* Zn2MnCr [Pm]: r2SCAN Cr 3d orbital occupancy per atom 5.2, occupied Cr 3d band centre relative to E_F -2.26 eV, Mn 3d orbital occupancy per atom 5.7, occupied Mn 3d band centre relative to E_F -3.17 eV, Zn 3d orbital occupancy per atom 10, occupied Zn 3d band centre relative to E_F -7.64 eV
* ZnAu4La2Si3 [P-4m2]: r2SCAN La 5d orbital occupancy per atom 2.3, occupied La 5d band centre relative to E_F -2.70 eV, La 4f orbital occupancy per atom 0.2, occupied La 4f band centre relative to E_F -2.10 eV, Au 5d orbital occupancy per atom 9.5, occupied Au 5d band centre relative to E_F -5.54 eV
* GaRhZr4 [I422]: r2SCAN Ga 4p orbital occupancy per atom 2.5, occupied Ga 4p band centre relative to E_F -2.34 eV
* TlLiRbF5 [C2/c]: r2SCAN F 2p orbital occupancy per atom 5.7, centroid of the occupied F 2p PDOS (E_VBM = 0) -1.12 eV